DFT results

Compound  Space group  Functional  Result
triclinic Ca2CrWO6  P-1, No. 2  r2SCAN+U  spontaneous polarisation 0.0 μC/cm²
hexagonal KHg2O2I  P6222, No. 180  r2SCAN+rVV10  rms displacement at 298 K (K, c) 0.157 Å; rms displacement at 298 K (K, perpendicular to c) 0.190 Å; rms displacement at 298 K (Hg, c) 0.189 Å; rms displacement at 298 K (Hg, perpendicular to c) 0.129 Å; rms displacement at 298 K (O, c) 0.217 Å; rms displacement at 298 K (O, perpendicular to c) 0.131 Å